First-principles data

With optB88-vdW//rev-vdW-DF2, we obtain for the reaction Ru(CH3C(O)CC(CH3)O)(acac)* → Ru(acac)* + CH3C(O)CC(CH3)O* on Ru/Si-terminated CsCl-type RuSi(110) (acac: acetylacetonate) (remark: the same calculation in rev-vdW-DF2 missed its lab check; the saddle has no imaginary mode on a rigid slab) a transition-state energy relative to the adsorbed reactant of 1.02 eV.
Calculations on N_{i} in bixbyite In2O3 (charge +3, C2 symmetry, local vibrational mode: the 3rd highest of 3) with HSE06 at r2SCAN's lattice (remark: its lab check passed, but had no case like this) yield a harmonic wavenumber of 904 cm^-1.
Calculations on the reaction EtSH → C2H5S* + H* (by C-H scission; EtSH = ethanethiol) on bare W(110) (1.13 nm² cell) with RPBE//r2SCAN+rVV10 (remark: not checked against measurements) yield a reaction energy before product desorption, relative to the separated reactants of -0.81 eV.
Calculations on the reaction Al(CH3)I* → Al(CH3)* + I* on Al-terminated γ-TiAl(110) with rev-vdW-DF2 (remark: this method puts whole depositions too far uphill) yield a reaction energy relative to isolated adsorbed species, without coadsorbate interactions of -0.01 eV.
Calculations on substitutional Sb on the Rh site 0.5 Å below the Si-terminated (011) surface of MnP-type RhSi (c > a > b cell setting, Sb does not stay on the site when relaxed) with r2SCAN+rVV10 on rescaled rev-vdW-DF2 geometries (remark: the same calculation in rev-vdW-DF2 missed its lab check on pure metals; metastable, as the impurity lies lower away from the site; reference state: a whole plane shifted sideways, so it may depend on the slab's size; reference state: metastable, as a structure with a displaced host atom lies lower) yield an energy of segregation from the corresponding site 3.3 Å deep to this site (negative if favorable) of -2.17 eV.
With rev-vdW-DF2, we obtain for substitutional O on the Se site in freestanding 1T-HfSe2 monolayer (remark: a lower bound, as the guest's own compounds aren't counted; not checked against measurements) a formation energy at q = 0 under hafnium-rich conditions with O2 gas as the oxygen source of -4.89 eV and a formation energy at q = 0 under selenium-rich conditions with O2 gas as the oxygen source of -2.98 eV.
Calculations on a C atom (bonded to O and 3 C) of intact adsorbed tBuOH on Ru(0001)-(2×2) with 0.25 ML of O in hcp sites (at a coverage of 0.99/nm²) with r2SCAN ΔSCF on r2SCAN+rVV10 geometries (remark: not checked against measurements) yield an initial-state part of the C 1s shift (relative to C bonded to O and 3 C in gaseous tBuOH, after adding the adsorbate-free surface's work function) of 1.49 eV.
Calculations on electron-impact ion-pair formation from gas-phase GeFCl3 giving GeFCl2⁺ and Cl⁻ with PBE0-D3(BJ)//ωB97X-D3(BJ) (remark: not checked against measurements) yield a thermodynamic threshold (T = 0 K) of 9.20 eV.
With HSE06 + one-dimensional multiphonon theory, we obtain for Va_{O} in zircon-type HfO4Si (total spin moment of 1 μB in the +1 charge state and 0 μB in the 0 charge state) (remark: one charge is never the lowest (negative U); other routes probably dominate; such values missed their lab check badly, and real capture can be far faster) a σp (direct multiphonon, 300 K, q = 0) of 8.9e-24 cm², a σp (direct multiphonon, 150 K, q = 0) of 1.5e-24 cm², a σp (direct multiphonon, 450 K, q = 0) of 5.2e-23 cm², a nonradiative hole capture coefficient at 300 K, direct multiphonon emission, for a centre initially in charge state 0 of 5.5e-17 cm³/s and an Ea of the hole-capture cross-section σp(T) around 300 K (initial charge state q = 0) of 0.10 eV.
Calculations on BaCd11 (space group I41/amd) (r2SCAN-optimized geometry) with HSE06 + Boltzmann transport with a constant relaxation time (remark: the same calculation in r2SCAN missed its lab check on Hall coefficients for a constant mean free path; the mean Hall coefficient's sign depends on the scattering that is assumed) yield an ordinary RH at 295 K (H ∥ a, low-field limit, negative if electron-like) of -2.16 ×10⁻¹⁰ m³/C, a RH (ordinary, B → 0, B ∥ c, T = 295 K, negative if electron-like) of -3.67 ×10⁻¹⁰ m³/C and a low-field ordinary Hall constant at 295 K, averaged over field directions (positive if hole-like) of -2.66 ×10⁻¹⁰ m³/C.
Calculations on the fcc Ir(111) – a-W2C – fcc Ir(111) junction, a-W2C melt-quenched and about 10 Å thick (lowest-energy sample out of 3 small ones, listed bottom-up, close-packed directions aligned, the two leads aligned) with LAK + Landauer transport (remark: the same calculation in r2SCAN missed its lab check on sharp joins of pure metals; a learned potential made the glass) yield a RA product of 3.05 fΩ m², a mean electron reflectivity of 85.0 % and a ballistic Landauer conductance per unit area of 0.2791 ×10¹⁵ S/m².
With DFT-LDA, we obtain for a MoSSe monolayer stacked on a WSe2 monolayer in the AbA BaB configuration with its Se-Mo-S planes running upward (stacking sequence read from the bottom up, capital letters denote anions, lattice-matched by strain) (remark: not checked against measurements) a vertical distance between the nearest atomic planes of adjacent layers of 3.066 angstrom, a ΔV (top vacuum − bottom vacuum) of -755.3 mV, an ω_shear (rigid layers) of 20.8 cm^-1 and an interlayer breathing mode of rigid layers of 31.7 cm^-1.